{"compound": "a-SiO2 with 4.1 surface OH sites per nm²", "system": "gain peak (mostly the O-H stretch of weakly hydrogen-bonded OH bonded to Si) in the infrared difference spectrum (after less before, reacting groups only, field normal to the surface, 20 cm-1 line width) of the step O-H* + SiCl4 → O-SiCl3* + HCl, 1.5 nm² cell", "method": "r2SCAN+rVV10", "remark": "such values missed their lab check in r2SCAN+rVV10; one small patch, and a learned potential made the glass; the product may have lower forms", "harmonic wavenumber [cm-1]": 3711}
{"compound": "4H-SiC", "system": "defect pair of a P dopant on a Si site and a Si vacancy, 4H polytype, charge -1, spin 1, on the hexagonal site of Si and the quasi-cubic site of Si, about Cs symmetry, nucleus: C with 4 Si at 1.88 to 1.91 Å, 2.95 Å from the atom with the most spin, mean of 2 alike", "method": "hybrid DFT (HSE06)", "principal ¹³C hyperfine value (smallest in size) [MHz]": 3.90, "principal ¹³C hyperfine value (middle in size) [MHz]": 3.94, "principal ¹³C hyperfine value (largest in size) [MHz]": 11.9, "core-polarization part of the isotropic ¹³C hyperfine coupling [MHz]": -2.75}
{"compound": "TiN(111), with a full layer of NH in the places of the next N", "system": "band of the bend of NH bonded to three Ti (the highest in wavenumber of 3 such; 3 modes per cell), 0.9 nm² cell", "method": "r2SCAN+rVV10", "remark": "such values missed their lab check in r2SCAN+rVV10; an idealized termination", "harmonic wavenumber (intensity-weighted mean) [cm-1]": 692, "harmonic wavenumber with D in place of H [cm-1]": 584}
{"compound": "exchange reaction C4H6O5 + [SiO(OH)3]⁻ ⇌ H2O + [Si(C4H4O5)(OH)3]⁻ in aq. solution", "system": "ligand, in any protonation state: L-malate", "method": "ωB97M-V/C-PCM//B3LYP-D4 with no outer waters", "remark": "not checked against measurements, and ωB97M-V/SMD's mean absolute error on binding constants is 8.1 log units", "log10 of the equilibrium constant at 25 °C": 12.4}
{"compound": "a-In–Ga–Zn–O with cation ratio In:Ga:Zn = 4:2:3", "system": "Zn atom (bonded to 4 O at 1.92 to 2.15 Å), defect-free, quenched sample 4", "method": "DFT (r2SCAN)", "remark": "such values missed their lab check; a learned potential made the glass", "quadrupole coupling C_Q of ⁶⁷Zn [MHz]": -26.7, "field-gradient asymmetry η": 0.76}
{"compound": "amorphous InGaZnO4", "system": "H atom (of a hydroxyl; nearest O at 0.988 and 1.87 Å; its O has Ga at 1.90 Å (which has 4 O), In at 2.25 Å (6 O)) at interstitial H (charge -1; as a hydroxyl; nearest metals Ga at 2.4 Å, In at 2.6 Å, Ga at 2.7 Å, Zn at 2.8 Å and In at 3.3 Å)", "method": "HSE06 on r2SCAN geometries", "remark": "such values missed their lab check, which had only other elements; a learned potential made the glass; it may ionize in a larger cell; metals trap two of the electrons, and in HSE06 such forms are almost never as stable as charge +1", "quadrupole coupling C_Q of ²H [MHz]": 0.231, "field-gradient asymmetry η": 0.08}
{"compound": "Mo(110) with one threefold-site O atom per two top-layer Mo atoms (2×1 periodicity)", "system": "surface Mo atom (bonded to O and 10 Mo, and to Cl of the adsorbate; 1.1 Å below the adsorbate-free surface's top heavy atom; one of 2 alike) beside reacted BCl3 (split into BCl2 (on Mo and O) and Cl (on Mo)), coverage 0.89 per nm²", "method": "PBEsol ΔSCF on r2SCAN+rVV10 geometries", "remark": "its lab check passed, but had no case like this; other products may be lower", "core-level Mo 3d5/2 binding energy (from the Fermi level, calibrated to one measured line) [eV]": 228.02, "core-level Mo 3d5/2 binding-energy shift (relative to the substrate's own line) [eV]": 0.12}
{"compound": "bare, unpassivated (001) surface of the C54 polymorph of TiSi2", "system": "C atom (bonded to 3 H and C, and to Ti of the surface) of intact adsorbed AlEt3, coverage 0.64 per nm²", "method": "r2SCAN ΔSCF on r2SCAN+rVV10 geometries", "remark": "its lab check passed, but had no case like this; the thin slab distorts; the surface is metastable, as it has a lower form", "core-level C 1s binding energy (from the Fermi level, calibrated to one measured line) [eV]": 284.94}
{"compound": "Cu on Hf's site in amorphous Hf41Si11N48", "system": "mean over sites", "method": "DFT (r2SCAN)", "remark": "not checked against measurements; a learned potential made the glass; sites were chosen for an easy hop of the host's atom", "barrier to hop into a neighbouring Hf vacancy [eV]": 0.34}
{"compound": "alpha-Al2O3", "system": "Re dopant on an Al site", "method": "DFT (r2SCAN)", "distance from the Re atom to its nearest neighbour, O (charge +4) [Å]": 1.81, "displacement of the Re atom from the lattice site (charge +4) [Å]": 0.07, "distance from the Re atom to its nearest neighbour, O (charge +3) [Å]": 1.83, "displacement of the Re atom from the lattice site (charge +3) [Å]": 0.05, "distance from the Re atom to its nearest neighbour, O (charge +2) [Å]": 1.91, "displacement of the Re atom from the lattice site (charge +2) [Å]": 0.03}
{"compound": "NiH(tmeda)Cl adsorbed on Ni(111)", "system": "tmeda: tetramethylethylenediamine", "method": "rev-vdW-DF2", "remark": "some starts fell apart, so it may be short-lived", "Ni-Cl bond length within the adsorbate [Å]": 2.55, "Ni-H bond length within the adsorbate [Å]": 1.67}
{"compound": "clean bixbyite In2O3(111) surface", "system": "etch step HF(g) → F (on 2 In) + H (on 1 O) (HF splitting its H-F bond, starting over In and O), 1.78 nm² cell", "method": "r2SCAN+rVV10", "zero-point correction to the reaction energy (from the separated reactants to the product) [eV]": 0.09}
{"compound": "a-In–Ga–Zn–O with cation ratio In:Ga:Zn = 1:3:2", "system": "11 non-hydroxyl O atoms (those within 4 Å of the defect) at interstitial H (charge +1; as a hydroxyl; nearest metals Zn at 2.4 Å, Zn at 2.5 Å, In at 2.6 Å, Ga at 2.6 Å and In at 2.7 Å)", "method": "DFT (r2SCAN)", "remark": "not checked against measurements; a learned potential made the glass; without the cell's charged background, about 0.2 eV higher per unit of positive charge", "mean initial-state O 1s binding-energy shift (relative to the same atoms without the defect) [eV]": 0.07}
{"compound": "Si(100)-(2×1), with one H on each dimer atom", "system": "etch step (*Si)2SiF2 + H2O(g) → (*Si)SiF2(OH) + *SiH (H2O breaking the Si-Si back bond; once the site has reacted with 1 HF), 1.18 nm² cell", "method": "HSE06-D3(BJ)//r2SCAN+rVV10", "remark": "r2SCAN+rVV10 missed its lab check on barriers", "activation barrier (from the adsorbed state) [eV]": 1.22, "transition-state energy (relative to the separated reactants) [eV]": 1.02, "reverse barrier [eV]": 1.73, "overall barrier (largest rise from any state to a later one) [eV]": 1.22}
{"compound": "gaseous La(NMe2)3", "method": "PBE0-D3(BJ)", "dipole moment [D]": 0.38, "HOMO energy [eV]": -5.25, "calculated HOMO-LUMO gap [eV]": 4.17, "zero-point energy [kJ/mol]": 631.4, "standard entropy at 298 K [J/(mol K)]": 539, "harmonic wavenumber of the strongest infrared band [cm-1]": 2938}
{"compound": "reaction of H2O2 with GeCl2(OH)–OGeH3 (model compound for GeO2) in water that cleaves the Ge–O linkage but not the reagent's O–O bond", "system": "3 further explicit waters, etchant at 1 mol/L, associative path", "method": "ωB97M-V/SMD//B3LYP-D4", "remark": "this method missed its lab check; the change with temperature is unreliable", "Gibbs energy barrier at 80 °C (largest rise from the reactants or any minimum reached first) [kJ/mol]": 66.5, "log10 of the Eyring rate per bond in s⁻¹ (80 °C, 1 mol/L of etchant)": 3.0}